Simulation summary

| Crystal | System | Theory | Remark | Result |
|---|---|---|---|---|
| SiH3CH3(a) → SiH2CH3(a) + H(a) on Si-terminated Mo3Si(110) predosed to a coverage of 5.9 I atoms/nm² | cell cross-section 1.35 nm^2 | rev-vdW-DF2 | the layer rearranges into a higher form than its reference, and a lower one may exist; getting through the layer probably has a higher barrier | Si-H distance in the transition state (breaking bond) 2.11 Å; magnitude of the transition state's imaginary frequency (rigid slab) 357 cm-1; net Bader charge on the adsorbate in the transition state -0.58 e; zero-point correction to the forward barrier -0.08 eV |
| gas-phase formation of Co(SiH3)Cl and SiH3Cl from CoCl2 and Si2H6 by silylation | - | PBE0-D3(BJ)//ωB97X-D3(BJ) | not checked against measurements | reaction enthalpy at 298 K 52.6 kJ/mol |
| O2 on the clean W-terminated WC(0001) surface | coverage 1.14 per nm², reacted: split into 2 × O (on W), 1 O-O bond opened | rev-vdW-DF2 | the same calculation in r2SCAN+rVV10 missed its lab check; other products may be lower | reactive adsorption energy from the gas (negative if exothermic) -9.61 eV |
| tetragonal BaTiO3 | vanadium-on-titanium substitution | r²SCAN with HSE06 band edges | the perfect host is probably unstable at 0 K; such peaks were too low in GaN; this method missed its lab check on levels | emission peak if radiative (hole capture at charge 0) 1.30 eV |